We ran r2SCAN+rVV10 on Mg_4 cluster on the bare TiSi2(001) surface of the C54 phase (remark: the thin slab distorts; the surface is metastable, as it has a lower form; this method missed its lab check; reactions weren't searched for, so a lower one may exist) and found that its ΔE (surface-bond-breaking vs lowest-energy intact configuration) is -0.32 eV.
When Re_4 cluster on monolayer MoSe2 is calculated with r2SCAN+rVV10 (remark: this method missed its lab check; reactions weren't searched for, so a lower one may exist), the ΔE (surface-bond-breaking vs lowest-energy intact configuration) is -3.21 eV.